ordered Sr₀.₇₅Ca₀.₂₅Cl₂ (space group I4/mmm, #139)
functional: DFT (PBEsol)
softest optical mode frequency at q = 0 (negative if unstable): 46.04 cm^-1
mean high-frequency relative permittivity: 3.066
long-wavelength index of refraction (isotropic average): 1.751
extraordinary minus ordinary refractive index: 0.000

Na₂LiTlI₄ (space group Cmmm, #65), biaxial ε_∥ = +1%, (010) plane
functional: DFT (PBEsol)
E_strained − E_unstrained: 0.763 meV atom⁻¹
average of the two in-plane principal stresses (tension taken as positive): 0.391 GPa

Mo2SSeTe2 (space group Pm), on the lattice of Ti2SSeTe2
functional: rVV10
softest optical mode frequency at q = 0 (negative if unstable): 91.89 cm^-1

Cu₇AgP₄ (space group P4̄3m, #215)
functional: DFT (PBEsol)
formation enthalpy: -0.1 eV atom⁻¹

ZnScZr₂ (space group P4mm, #99), same cell size and shape as MgScZr₂
functional: DFT (PBEsol)
average DOS within approximately ±0.2 eV of the Fermi level: 1.220 states/eV per atom
average Fermi velocity: 1.959 10⁵ m/s
Drude plasma energy ħω_p averaged over directions: 3.021 eV
ω_p (basal plane): 3.207 eV
ω_p ∥ c: 2.612 eV
ρ_0λ averaged over transport directions: 16.35 10⁻¹⁶ Ω m²

MgHg5Se4Te2 (space group P3m1), +1% biaxial strain in the (0001) plane
functional: r2SCAN meta-GGA
volume per atom: 31 Å³/atom

HfSnS2Se2 (space group P-3m1)
functional: r²SCAN+D3(BJ)
formation enthalpy: -1.1 eV atom⁻¹

TaTiW₂ (space group Fm3̄m, #225)
functional: HSE06 hybrid DFT
theoretical band-gap energy: 0.0 eV